Calculated properties

Q: What does r2SCAN+rVV10 with HSE06 band edges give for Cmcm ScGe(111) on Cmcm SnSe(010) (remark: this method failed a lab check: a barrier's change between two metals on one substrate)?
A: The n-type Schottky barrier is -0.00546 eV and the p-type Schottky barrier is 0.495 eV.

Q: What does r2SCAN+rVV10 with HSE06 band edges give for the KBr (110)/Al (111) interface?
A: The n-type Schottky barrier is 2.04 eV.

Q: What does r2SCAN+rVV10 with HSE06 band edges give for Bi (01-12) [R-3m] deposited on AgI (110) [F-43m], coincidence cell 3 (remark: this method failed a lab check: a barrier's change between two metals on one substrate)?
A: The n-type Schottky barrier is 1.13 eV and the p-type Schottky barrier is 1.15 eV.

Task: estimate the r2SCAN+rVV10 with HSE06 band edges result for P42/mnm IrO2(100) on I4mm BaSrTi2O6(100) [perovskite (110)] (remark: this method failed a lab check: a barrier's change between two metals on one substrate).
Answer: n-type Schottky barrier 0.866 eV and p-type Schottky barrier 2.44 eV

Task: estimate the r2SCAN+rVV10 with HSE06 band edges result for PrCd (110) [Pm-3m] deposited on Zn$_{2}$SiO$_{4}$ (11-20) [R-3] (remark: this method failed a lab check: a barrier's change between two metals on one substrate; 4f levels left out).
Answer: n-type Schottky barrier 1.25 eV and p-type Schottky barrier 3.61 eV

Task: estimate the r2SCAN+rVV10 with HSE06 band edges result for the BaO-terminated BaTiO$_{3}$ (001)/Ni (111) interface.
Answer: n-type Schottky barrier 1.59 eV

Task: estimate the r2SCAN with HSE06 band edges result for Na on AlP(110) (remark: this method failed a lab check: a barrier's change between two contacts on one III–V crystal; this method failed a lab check: a barrier's change between two nitrides or other such compounds on Si or Ge).
Answer: n-type Schottky barrier 0.454 eV and p-type Schottky barrier 1.80 eV

Task: estimate the r2SCAN+rVV10 with HSE06 band edges result for Pt (100) [Fm-3m] deposited on SrWO$_{4}$ (001) [I4$_{1}$/a] (remark: this method failed a lab check: a barrier's change between two metals on one substrate).
Answer: n-type Schottky barrier 2.00 eV and p-type Schottky barrier 3.95 eV

Task: estimate the r2SCAN+rVV10 with HSE06 band edges result for P63/mmc Mg(10-11) on P-4m2 InGaP2(100) [zincblende (110)] (remark: this method failed a lab check: a barrier's change between two metals on one substrate).
Answer: n-type Schottky barrier 0.904 eV and p-type Schottky barrier 0.876 eV

Task: estimate the r2SCAN+rVV10 with HSE06 band edges result for Fm-3m Co2MnSi(110) on Fm-3m KH(110), fit 4 (remark: this method failed a lab check: a barrier's change between two metals on one substrate).
Answer: n-type Schottky barrier 1.37 eV and p-type Schottky barrier 3.14 eV

Q: What does r2SCAN+rVV10 with HSE06 band edges give for P63/mmc VP(10-10) on F-43m ZnTe(110), fit 2 (remark: this method failed a lab check: a barrier's change between two metals on one substrate)?
A: The n-type Schottky barrier is 1.13 eV and the p-type Schottky barrier is 0.900 eV.

Task: estimate the r2SCAN+rVV10 with HSE06 band edges result for Cd (0001) [P6$_{3}$/mmc] deposited on CeO$_{2}$ (111) [Fm-3m] (remark: this method failed a lab check: a barrier's change between two metals on one substrate).
Answer: n-type Schottky barrier 0.727 eV and p-type Schottky barrier 2.75 eV

Task: estimate the r2SCAN+rVV10 with HSE06 band edges result for the NiTe$_{2}$–MoSe$_{2}$ monolayer interface (remark: this method failed a lab check: a barrier's change between two contacts, against spectra).
Answer: n-type Schottky barrier 0.807 eV and p-type Schottky barrier 0.998 eV

Q: What does r2SCAN+rVV10 with HSE06 band edges give for the polar orthorhombic hafnia-type ZrO$_{2}$ (210)/Na (110) interface?
A: The n-type Schottky barrier is 0.780 eV.

Q: What does r2SCAN with HSE06 band edges give for the Pd/InAlAs$_{2}$ (001) interface (remark: this method failed a lab check: a barrier's change between two contacts on one III–V crystal; this method failed a lab check: a barrier's change between two nitrides or other such compounds on Si or Ge)?
A: The n-type Schottky barrier is 0.598 eV and the p-type Schottky barrier is 0.762 eV.

Q: What does r2SCAN with HSE06 band edges give for the Au/BAs (110) interface (remark: this method failed a lab check: a barrier's change between two contacts on one III–V crystal; this method failed a lab check: a barrier's change between two nitrides or other such compounds on Si or Ge)?
A: The n-type Schottky barrier is 1.30 eV and the p-type Schottky barrier is 0.464 eV.